| Crystal | Space group | System | Method | Remark | Result |
|---|---|---|---|---|---|
| isolated TiO₂(101) slab of 6 cation layers cleaved from bulk anatase (I41/amd) | - | 2×1 cell, bare, 2 Sc_Ti + 1 V_O per 39 Å² cell, dopants in the second cation layer | one-shot HSE06 on r2SCAN+rVV10 orbitals and geometries | the same calculation in r2SCAN+rVV10 missed its lab check | segregation energy from the film's middle (negative if favorable) 0.148 eV per Sc |
| untwisted (0°) bilayer GaS under in-plane interlayer translation from AbbA BccB to AbbA CaaC | - | at 4 GPa vertical pressure, sites listed from the bottom up, capitals for anions | DFT-LDA | not checked against measurements | 2D elastic constant C11 of one layer 94.0 N/m; 2D elastic constant C12 of one layer 22.5 N/m |
| O vacancy near the Al₂O₃/In-terminated InAs(001) interface | - | 1.1 Å into the amorphous Al2O3 from interface 2, the lower cation-terminated (001) face of InAs against Al2O3, at a site bonded to 2 Al + 1 In | HISS | one site in one model; not converged with the cell's size; a lower structure may be missing; the same calculation in HSE06 missed its lab check | effective correlation energy U (charge +1) -0.61 eV |
| hexagonal titanium diboride | #191 | F interstitial defect (Fᵢ), in 1 bar HF + 1 bar H₂, provided no compound precipitates | RPBE on rescaled r2SCAN geometries | not checked against measurements | log10 of the solubility in F atoms per host atom (100 °C) -97.0; log10 of the solubility in F atoms per host atom (400 °C) -56.0; log10 of the solubility in F atoms per host atom (800 °C) -36.9 |
| zircon-type hafnium(IV) silicate | - | Fe at the Hf position (Fe_Hf), total spin moment of 7 μB in the +1 charge state and 6 μB in the 0 charge state, with a metastable structure in the 0 charge state | HISS | such values missed their lab check | effective phonon energy (charge +1, along the +1/0 configuration coordinate) 32 meV; relaxation energy (charge 0, from the geometry of charge +1) 1.59 eV; Huang Rhys factor (charge 0, from the geometry of charge +1) 45; effective phonon energy (charge 0, along the +1/0 configuration coordinate) 31 meV; emission width at 0 K (electron capture at charge +1) 0.59 eV |
| Fe/Mo(110), single adatom at a close-packed step | - | - | transition-state theory on PBEsol with r2SCAN+rVV10's prefactor | the same calculation in r2SCAN+rVV10 missed its lab check on barriers; the prefactor is assumed, and may be tenfold off | rate per path of descending the step by exchange (25 °C) 0.48 s⁻¹; rate per path of descending the step by exchange (100 °C) 160 s⁻¹; rate per path of descending the step by exchange (250 °C) 120000 s⁻¹; rate per path of descending the step by exchange (400 °C) 4.9e+06 s⁻¹ |
| aluminium nitride | - | Ca at the Al position (Ca_Al), charge 0, spin 1/2, about Cs symmetry, nucleus: Al with 4 N at 1.88 to 1.90 Å, 3.27 Å from the atom with the most spin | HSE06 hybrid DFT | the isotropic part lacks core polarization | isotropic ²⁷Al hyperfine coupling a 0.47 MHz; axial ²⁷Al hyperfine coupling b (A∥ = a + 2b) 0.69 MHz |
| rutile TiO2 | P42/mnm | Hg on Ti's site, net spin 0 μB at charge 0 and 1 μB at charge -1, in a metastable form at charge -1 | HISS | one charge is never the lowest (negative U); the carrier changes its orbital on the way; depends on the cell's size; the host also self-traps holes; from an extrapolated curve; such barriers missed their lab check, and real ones can be far lower | classical capture barrier from the configuration-coordinate curves (hole capture at charge -1) 1.14 eV; Marcus capture barrier (hole capture at charge -1) 1.36 eV |